First-principles data

formula & symmetry & case & method & remark & result & experiment \\
\hline
tetragonal SnGe$_{7}$ & I$\bar{4}$2m, No. 121 & - & DFT-PBE & - & calculated gap between filled and empty levels 0.000 eV & - \\
rhombohedral PbCdSeTe(11$\bar{2}$0) surface & R3m, No. 160 & 6.5 Å thick & HSE06@PBE & - & electron affinity 3.2 eV & - \\
GaAl3PAs3 & Cm & (010) surface, 8.0 Å film & PBEsol+D3(BJ) & doubtful: it includes the strain energy of another functional's geometry & surface energy 1.1 J/m² & - \\
trigonal Li$_{2}$SnN$_{2}$ & P$\bar{3}$m1, No. 164 & - & MACE-MPA-0 (machine-learned potential) & - & volume 10 Å³ per atom & - \\
monoclinic ZrTiSe$_{4}$ & P2/m, No. 10 & two-dimensional (2D) nanosheet, 3-layer & PBE+D3(BJ) & - & cleavage energy 0.5 J/m² & - \\
stishovite (silica) & - & (100) surface, 4.2 Å thick & PBEsol+D3(BJ) & - & ionization energy 8.9 eV & SiO2 (amorphous): ionisation energy 9.4 eV \\
La2MnGa6 & Fm-3m & - & MACE-MPA-0 (machine-learned potential) & - & volume 20 Å³ per atom & - \\
monoclinic SnGeSb$_{4}$Te$_{8}$ & C2/m, No. 12 & - & rev-vdW-DF2 & - & formation energy -0.1 eV per atom & - \\